DFT results

## CuTaVO6 (space group P1)
DFT (PBEsol) results
remark: not the ground state; doubtful: the cells may differ in a second way, such as a distortion that only some of them made, so their differences needn't come from the stated change
atomic volume: 12 Å^3/atom

## Ga₆Mn₅ (space group Immm, No. 71)
SevenNet-l3i5 (machine-learned potential) results
atomic volume: 14 Å^3/atom